| Formula | Space group | Case | measured | Method | Remark | Static εr |
|---|---|---|---|---|---|---|
| orthorhombic Hf3GeO8 | Pmmm, #47 | - | - | DFT-PBEsol | doubtful: two programs disagree under PBEsol | 28 |
| orthorhombic V2Mg3O8 | Cmce, #64 | [001] axis strained uniaxially by +1.2% | unstrained V2Mg3O8 (orthorhombic, Cmce): static permittivity = 9.1 (ceramic, at microwave frequency) | DFT (r2SCAN) | - | 9 |
| orthorhombic PdRb2S2 | Immm, #71 | - | - | DFT (r2SCAN) | - | 8 |
| SrAs2Se2S2 | P1 | - | - | DFT (r2SCAN) | - | 18 |
| rhombohedral AlZnPS | R3m, #160 | - | - | DFT-PBEsol | - | 10 |
| cubic PbOsNbLi | F-43m, #216 | - | - | DFT (r2SCAN) | - | 47 |
| wurtz-stannite CdCu2SiS4 | - | [010] axis strained uniaxially by -1.5% | - | DFT (r2SCAN) | - | 9 |
| tetragonal TlGaSrS4 | P4/nbm, #125 | - | - | DFT-PBEsol | - | 15 |
| trigonal InSbTeO6 | P312, #149 | - | - | DFT-PBEsol | doubtful | 16 |
| hexagonal Ba2Li2PAs | P-6m2, #187 | - | - | DFT-PBEsol | doubtful | 30 |
| rhombohedral HfSnO3 | R3m, #160 | - | - | DFT-PBEsol | - | 25 |
| rhombohedral Sn2LiNaBr6 | R3, #146 | - | - | DFT-PBEsol | - | 23 |
| monoclinic Nb3AgO8 | C2/c, #15 | - | - | DFT-PBEsol | - | 32 |
| cubic ZnSrBaTeO6 | F-43m, #216 | - | - | LDA+U | doubtful | 24 |
| rhombohedral TeSeO6 | R-3, #148 | periodic 1/1 multilayer | - | DFT-PBEsol | doubtful | 19 |
| rhombohedral TaLi3S3Te | R3m, #160 | - | - | DFT-PBEsol | - | 4 |